crystal; case; method; result
gaseous Ti(NCO)(NMe2)3; name: tris(dimethylamido)(isocyanato)titanium; ωB97M-V//ωB97X-D3(BJ); "N 2p weight in the hole orbital created by vertical ionization 66 %; H 1s weight in the hole orbital created by vertical ionization 16 %; Ti 3d weight in the hole orbital created by vertical ionization 12 %; root-mean-square orbital radius r_rms of the electron removed by vertical ionization 1.6 Å"
gaseous Cu(OH)(iPr-amd); name: (N,N'-diisopropylacetamidinato)(hydroxo)copper; ωB97M-V//ωB97X-D3(BJ); "N 2p weight in the hole orbital created by vertical ionization 83 %; C 2p weight in the hole orbital created by vertical ionization 7 %; root-mean-square orbital radius r_rms of the electron removed by vertical ionization 1.9 Å"